Calculated properties

PBE+D3 predicts that trigonal LaO6TaZr in #149 has a volume per atom of 14.4 Å3/atom.